Calculated properties

At the PBE level, orthorhombic ordered Sn0.5Ge0.5O2(100) surface (No. 31) (4.6 Å film) shows an ionization energy of 6.60 eV.
According to PBE+D3(BJ), a 2D form of monoclinic Sn3S2Se4 (No. 12) (1 layer) has an ionization energy of 6.06 eV.
At the PBEsol level, the (010) surface of AlTaO4 (C2/c) (10.0 Å film) shows an ionization energy of 7.02 eV.
According to PBEsol, a (11-20) film of BiSb (about 9 Å thick, with As for the outermost Sb) has an ionization energy of 4.41 eV.
According to PBE, rhombohedral ordered Sn0.5Ge0.5(11-20) surface (No. 166) (8.8 Å film, hydrogen-capped) has an ionization energy of 4.54 eV.
According to PBEsol, rhombohedral AlGaIn3As5(11-20) surface (No. 160) (4.2 Å film) has an ionization energy of 5.26 eV.
According to PBEsol, orthorhombic ordered Ga0.5Al0.5As(110) surface (No. 31) (3.6 Å film) has an ionization energy of 5.05 eV.
According to PBE+D3(BJ), a sheet of BiSbTe3 (P2/m) (1 layer) has an ionization energy of 5.10 eV.
At the revPBE level, trigonal Al2NP(11-20) surface (No. 156) (5.2 Å film) shows an ionization energy of 5.31 eV.
At the PBEsol level, orthorhombic Zn2NCl(010) surface (No. 33) (3.6 Å film) shows an ionization energy of 5.75 eV.
According to r2SCAN, rhombohedral ordered Sn0.25Si0.75(11-20) surface (No. 160) (4.1 Å film, hydrogen-capped) has an ionization energy of 5.25 eV.
At the AM05 level, m-HfO2(001) surface (10.3 Å film) shows an ionization energy of 6.90 eV.
At the PBE+D3(BJ) level, a sheet of gamma-GaSe (R3m) (4 layers) (remark: doubtful) shows an ionization energy of 5.22 eV. In the lab, GaSe (phase not stated) shows an ionisation energy of 5.4 eV.
According to HSE06, the (010) surface of Sc3In2GaN6 (C2/m) (14.4 Å film) has an ionization energy of 4.50 eV.
According to HSE06@PBE, the (110) surface of MgHfN2 (I-42d) (3.4 Å film) has an ionization energy of 4.75 eV.
According to MS2, a 2D form of monoclinic PtZrS2Se2 (No. 6) (1 layer) (remark: doubtful) has an ionization energy of 5.64 eV.
At the HSE06 level, a 2D form of hexagonal BN (No. 187) (4 layers) (remark: doubtful) shows an ionization energy of 6.58 eV.
According to PBE, ferroelectric orthorhombic ZrO2(100) surface (10.6 Å film) has an ionization energy of 7.08 eV.
At the PBEsol level, rhombohedral ZnSiN2(11-20) surface (No. 160) (7.6 Å film) shows an ionization energy of 5.57 eV.
At the PBE level, rocksalt MgS(001) surface (No. 225) (7.8 Å film) shows an ionization energy of 5.58 eV.
According to MS2, orthorhombic ordered Si0.5Ge0.5(001) surface (No. 51) (5.5 Å film, hydrogen-capped) has an ionization energy of 5.52 eV.
According to B3LYP, orthorhombic Sc2YN3(001) surface (No. 63) (7.0 Å film) has an ionization energy of 3.92 eV.
According to r2SCAN, GaSb(110) surface (17.6 Å film) has an ionization energy of 4.67 eV. Experiment gives the (110) surface of GaSb (F-43m) an ionisation energy of 4.76 eV (single crystal, (110) face, photoelectric threshold).
According to r2SCAN, tetragonal Ga2ZnS4(101) surface (No. 121) (13.9 Å film) has an ionization energy of 6.56 eV.
At the PBEsol level, monoclinic NbYO4(001) surface (No. 13) (10.5 Å film) shows an ionization energy of 7.22 eV.
At the HSE06@PBE level, a 2D form of rhombohedral ordered In0.5Ga0.5S (No. 160) (1 layer) (remark: doubtful) shows an ionization energy of 7.06 eV.
At the vdW-DF-C09 level, a 2D form of LiSbSe2 (under +1% of biaxial strain in its plane) shows an ionization energy of 4.81 eV.
According to PBE, a slab model of the (010) surface of SrCl2 (about 13 Å thick, with F for the outermost Cl) has an ionization energy of 6.49 eV.
At the rev-vdW-DF2 level, a 2D form of epsilon-MoO3 (2 layers) shows an ionization energy of 8.68 eV. In the lab, MoO3 (Pnma) shows an ionisation energy of 9.5 eV.
At the PBE level, the (100) surface of LaSi2TaO8 (I-4m2) (10.3 Å film) shows an ionization energy of 6.96 eV.
At the vdW-DF level, orthorhombic SnHfS4(110) surface (No. 74) (5.1 Å film) shows an ionization energy of 5.85 eV.
At the LDA level, a sheet of W2SSe3 (Pmc21) (2 layers) (remark: doubtful) shows an ionization energy of 5.55 eV.